r2SCAN+rVV10 predicts that CoTe$_3$ (Pnnm) has a bulk modulus B of 63 GPa.